Computed values

Crystal & Space group & Theory & Shear modulus [GPa] & Young's modulus [GPa] \\
\hline
Ta4NbRe5 & No. 166 & r2SCAN & 155 & 396 \\
Cr2Ti2O7 & No. 2 & r²SCAN+U & 100 & 259 \\
GdAuO3 & No. 57 & r2SCAN & 56 & 146 \\
AgCdBeAlS4 & No. 7 & r²SCAN+rVV10 & 27 & 73 \\
Li10Ca2Te3Se4 & P-3m1 & r²SCAN+rVV10 & 26 & 63 \\
BaLa3Cu4O12 & No. 204 & r2SCAN & 90 & 228 \\
GeSi4Cl2 & No. 164 & r²SCAN+D4 & 22 & 55 \\
Rb2CaSbO3F3 & No. 160 & r2SCAN & 41 & 103 \\
KMnS2 & I-4m2 & r2SCAN & 18 & 46 \\
cubic perovskite NaMoO3 & - & r²SCAN+rVV10 & 111 & 286 \\
CsTa14Si14N35 & No. 143 & r2SCAN & 41 & 104 \\
SrMg2Ga2N4 & No. 83 & r2SCAN & 70 & 179 \\
Ti9Ni7Ge8 & No. 6 & r2SCAN & 79 & 203 \\
Sc4Pb3 & No. 220 & r2SCAN & 40 & 100 \\
In2SiO5 & No. 58 & r2SCAN & 47 & 125 \\
Ti3Sb & No. 67 & r2SCAN & 41.6 & 112 \\